Simulation summary

Task: estimate the HSE06 hybrid DFT result for ordered In0.8Al0.2As0.6Sb0.4 in R3m, #160 (ε_biax = -0.75% in the (0001) plane).
Answer: density of states within about 0.2 eV of the Fermi level 0.023 states/eV per atom, energy relative to the unstrained cell 1.190 meV/atom and mean in-plane stress, positive in tension -0.856 GPa

Q: What does r2SCAN meta-GGA give for Ag3CuAu2Sn2 in Amm2, #38?
A: The density of states within about 0.2 eV of the Fermi level is 0.258 states/eV per atom.

Task: estimate the HSEsol+SOC result for AgIn in Pmma, #51.
Answer: density of states within about 0.2 eV of the Fermi level 0.218 states/eV per atom and mean Fermi velocity 10.32 10⁵ m/s

Task: estimate the DFT-LDA result for Co2CuAl5 in Pm, #6.
Answer: density of states within about 0.2 eV of the Fermi level 0.378 states/eV per atom

Task: estimate the HSEsol result for Pt3Mg2Cu in P-3m1, #164.
Answer: density of states within about 0.2 eV of the Fermi level 0.360 states/eV per atom

Task: estimate the HSE06+D3(BJ) result for ordered ZrS0.5Se0.5Te in P3m1, #156 (uniaxial [11-20] strain of -0.5%).
Answer: density of states within about 0.2 eV of the Fermi level 0.121 states/eV per atom, energy relative to the unstrained cell 0.179 meV/atom and uniaxial stress, positive in tension -0.475 GPa

Q: What does DFT-LDA give for Zr3Sb2 in R-3m?
A: The density of states within about 0.2 eV of the Fermi level is 0.875 states/eV per atom.

Q: What does SCAN give for CdLa3O in Pm-3m, #221 (remark: doubtful)?
A: The density of states within about 0.2 eV of the Fermi level is 0.592 states/eV per atom.

Q: What does HSEsol give for RhCo2Sn in P4/mmm, #123?
A: The density of states within about 0.2 eV of the Fermi level is 0.302 states/eV per atom, the spin polarisation near the Fermi level is -14.06 % and the largest spin moment on one atom is 1.905 μB.

Q: What does WC give for LuMn2Sb2 in P-3m1?
A: The density of states within about 0.2 eV of the Fermi level is 0.686 states/eV per atom and the largest spin moment on one atom is 3.385 μB.

Q: What does r2SCAN meta-GGA give for LaCuGa2 in R-3m?
A: The density of states within about 0.2 eV of the Fermi level is 0.466 states/eV per atom and the mean Fermi velocity is 5.440 10⁵ m/s.

Task: estimate the HSE06 hybrid DFT result for TaNb2Mo3 in Amm2, #38.
Answer: density of states within about 0.2 eV of the Fermi level 0.551 states/eV per atom

Q: What does TM give for NbZrTa2Si2 in I4mm, #107?
A: The density of states within about 0.2 eV of the Fermi level is 0.364 states/eV per atom.

Q: What does optPBE-vdW give for Zr3NiN in Cmcm, #63?
A: The density of states within about 0.2 eV of the Fermi level is 0.545 states/eV per atom.

Task: estimate the DFT-LDA result for SnGe2C in R3m (at 2 GPa).
Answer: density of states within about 0.2 eV of the Fermi level 0.045 states/eV per atom

Q: What does r2SCAN+SOC give for Zr6IrPd in I4/mmm?
A: The density of states within about 0.2 eV of the Fermi level is 0.875 states/eV per atom.